{"formula": "TiTaMoAl", "sg": "P4mm", "case": "Hf_Ta defect, 1 in 8", "xc": "MS1", "remark": "doubtful: it includes the strain energy of another functional's geometry", "substitutional energy [eV]": -0.04}
{"formula": "L12 Ni₃Fe", "sg": "Pm-3m", "case": "Au_Fe defect, 1 in 8", "xc": "r²SCAN", "lattice parameter along the a axis [angstrom]": 3.534, "mean dopant-site bond length (CN = 12) [angstrom]": 2.569, "per-atom volume change ΔV/V0 [%]": 1.724}
{"formula": "SrIrRh₂Ga₄", "sg": "R-3m", "xc": "OFR2", "average DOS within approximately ±0.4 eV of the Fermi level [states/eV per atom]": 0.398}
{"formula": "In₃Ga₂Te₃Se₂", "sg": "I4/mmm", "xc": "LDA", "remark": "doubtful: it includes the strain energy of another functional's geometry", "enthalpy of formation [eV atom⁻¹]": -0.33}
{"formula": "(1 0 0)-oriented In₄AlP₃Sb₂ surface", "sg": "I-4m2", "case": "6.4 Å film", "xc": "HSE", "ionization energy [eV]": 4.99}
{"formula": "(0 0 1)-oriented alpha-PbCl2-type manganous fluoride surface", "case": "6.9 Å film", "xc": "r2SCAN+rVV10", "remark": "not the ground state", "net magnetic moment μ [Bohr magnetons per atom]": 1.67}
{"formula": "Na₃AuCo₄O₈", "sg": "Imm2", "xc": "HSE", "average distance between Na and its 2 nearest neighbours [angstrom]": 2.252}
{"formula": "Ru2Co3Al5", "sg": "P4/mmm", "case": "(110) surface, 8.2 Å film", "xc": "r²SCAN", "specific surface energy [J/m^2]": 2.42}